Crystal	Space group	experiment	Theory	Remark	Result
tetragonal NiZn	-	a = 2.751, c = 3.211 Å (tetragonal)	DFT (PBEsol)	-	lattice parameter along the a axis 2.669 angstrom; unit cell dimension c 3.228 angstrom; mass per unit volume 8.960 g/cm^3; mean NN distance 2.483 angstrom; shortest bond length from Ni to its first coordination sphere 2.483 angstrom; longest Ni–X distance (X = first-shell neighbor) 2.669 angstrom
Ti2Mo2CN3	P3m1	-	PET-OMat-S (machine-learned potential)	without LO-TO splitting	highest phonon wavenumber at q = 0 (without LO–TO splitting) 662 cm^-1